First-principles data

We ran r2SCAN+rVV10 on C3HBN in P-3m1 and found that its shear modulus is 104 GPa and its Young's modulus is 249 GPa.

When MnCa₃AsF₅ in R3̄m, no. 166 is calculated with r2SCAN+U, the largest atomic moment is 3.92 μB, the magnetisation is 0.00 T and the lead of parallel spins over the best other order is -138 meV per magnetic atom.

When Co₂Ca₃O₅ in C2, no. 5 is calculated with r2SCAN+U, the net magnetic moment is 0.00 μB per atom.

We ran r2SCAN on a (111) slab of Ni₃Cr₃C in Fd3̄m, no. 227 and found that its surface energy is 2.26 J/m².

We ran r2SCAN on Sn₂Sr₅Ge in I4/mcm, no. 140 (remark: the magnetic order is undecided) and found that its largest atomic moment is 0.07 μB, its magnetisation is 0.01 T and its size of the spin polarisation at Fermi level is 30 %.

When B₅C₂N₅ in P3m1, no. 156 is calculated with r2SCAN, the formation energy is -1.01 eV per atom.

When La2V3N in P4/nmm (no spin) is calculated with r2SCAN, the volume is 21.3 Å³ per atom.

When ScMg2Si2 in P63/mmc is calculated with r2SCAN, the largest atomic moment is 0.08 μB, the magnetisation is 0.00 T and the size of the spin polarisation at Fermi level is 0.00 %.